binary-encounter-Bethe (BEB) theory on G0W0 levels//ωB97X-D3(BJ) predicts that gaseous SiH3(OCH2CF3) (name: (2,2,2-trifluoroethoxy)silane) (remark: not checked against measurements) has a total electron-impact ionization cross section at 12 eV of 0.0313 Å², a total electron-impact ionization cross section at 15 eV of 0.657 Å², a total electron-impact ionization cross section at 20 eV of 2.73 Å², a total electron-impact ionization cross section at 30 eV of 6.82 Å², a total electron-impact ionization cross section at 50 eV of 10.9 Å² and a total electron-impact ionization cross section at 70 eV of 12.3 Å².
r2SCAN+rVV10 gives 2L-CaI2 (antiparallel, AbC AcB → AbC BaC sliding) (sites lettered from the bottom, anions in capitals) (remark: not checked against measurements) a change in the electrostatic potential jump, upper minus lower vacuum of 17.1 mV, a switchable 2D polarization (half the absolute change in out-of-plane dipole moment per unit area) of 0.076 pC/m, an interlayer binding energy of 9.43 meV Å⁻², an E_barrier for interlayer sliding of 15.79 meV per unit cell, an activation energy per unit area for layer sliding of 0.909 meV Å⁻² and an interlayer shear strength of 180 MPa.
HSE06-D3(BJ)//r2SCAN+rVV10 gives the reaction O-H* + In(acac)3 → O-In(acac)2* + Hacac (first ligand exchange) on hydroxylated rutile SnO2(110), with 4.7 terminal OH and 4.7 bridging OH per nm² (1.29 nm² cell) (remark: r2SCAN+rVV10 missed its lab check on barriers; sensitive to the slab's thickness; the saddle may be that of another motion) an overall energy barrier including desorption (largest rise from any state to a later one) of 0.81 eV.
HSE06 on r2SCAN+rVV10 geometries predicts that monoclinic (P21/c) ZrO2 with Be on 3.12% of the cation sites and compensating vacancies on 1.56% of the O sites (clamped to the polar phase's (111) plane at 0% biaxial strain, in its own lowest orientation, one quasi-random Zr31BeO63 cell) (remark: not checked against measurements; the monoclinic phase is strongly distorted) has an E_HOMO − E_HOMO(polar Pca2_1 film), anion-aligned of -0.09 eV and a ΔE_CBM vs polar Pca21 film (anion alignment) of 0.19 eV.
PBEsol ΔSCF on r2SCAN geometries predicts that a W atom (bonded to 1 C at 2.03 Å, 1 O at 2.55 Å and 9 W at 2.65 to 3.19 Å; bonded to the added C; in the electrode's outer plane) at C on O's site (1.5 Å outside the electrode's outer plane) in a stack of W(110)–monoclinic HfO2(010)–W(110) junction with O added at an areal density of 5.6 nm⁻² (remark: atoms' shifts narrowly missed their lab check; one small model of the interface) has a W 4f core-level shift (CLS) referenced to the same atom in the defect-free cell of -0.24 eV, a ΔE_B^initial(W 4f) vs. the same atom without the defect of -0.28 eV and a final-state component of the W 4f CLS vs. the same atom in the defect-free cell of 0.04 eV.
DLPNO-CCSD(T)/CBS//B3LYP-D4 plus ωB97M-V/SMD solvation predicts that the cleavage of the Si–Si bond in the Si cluster model SiF3-SiH2F by aqueous F⁻ (3 further explicit waters, etchant at 1 mol/L, associative path) (remark: this method missed its lab check) has a relative Gibbs energy of intermediate 1 (adduct, 25 °C, separated reactants = 0) of -27.2 kJ/mol, a G_rel(TS2) at 25 °C (Si–O bond making, isolated reactants = 0) of -13.1 kJ/mol, a Gibbs free energy change from the separated reactants to the second intermediate, an adduct, at 25 °C of -15.0 kJ/mol, a Gibbs free energy of intermediate 3 (bond cleaved, new group on the central atom) relative to the separated reactants at 25 °C of 24.2 kJ/mol, a Gibbs free energy change at 25 °C from the separated reactants to transition state 4 (in which 2 H transfers occur) of 35.3 kJ/mol and a G(product complex) − G(separated reactants) at 25 °C of -153.8 kJ/mol.
r2SCAN meta-GGA predicts that a Zn atom (bonded to 4 O; 3.78 Å from the defect) at interstitial H (charge +1; as a hydroxyl; nearest metals Zn at 2.4 Å, Zn at 2.5 Å, Zn at 2.5 Å, In at 2.8 Å and Zn at 2.9 Å) in amorphous indium-zinc oxide (2:1 In:Zn) (remark: not checked against measurements; a learned potential made the glass; without the cell's charged background, about 0.2 eV higher per unit of positive charge; with the core hole its sign may differ) has an initial-state Zn 1s core-level binding energy shift relative to the Zn average in the defect-free film of 0.22 eV and a change in the atom's initial-state Zn 1s binding energy on introducing the defect of 0.06 eV.
r2SCAN ΔSCF predicts that an O atom (neighbours Ga at 1.86 Å (which has 5 O), Zn at 1.89 Å (5 O), Zn at 1.90 Å (4 O); 3.94 Å from the defect) at an O vacancy (charge +2; the missing O was bonded to 3 In and 1 Zn; nearest metals Zn at 2.0 Å, In at 2.2 Å, In at 2.6 Å, Zn at 2.8 Å and In at 3.2 Å) in amorphous In-Ga-Zn oxide (In:Ga:Zn = 2:1:2) (remark: not checked against measurements; a learned potential made the glass; without the cell's charged background, about 0.2 eV higher per unit of positive charge) has an O 1s core-level shift (CLS) from the mean O binding energy in the pristine film of -0.36 eV.